{"compound": "GeSiO4", "space_group": "Pc", "system": "(010) face, 5.1 Å thin film", "method": "PBE0@PBE", "conduction band minimum below the vacuum level [eV]": 3.11}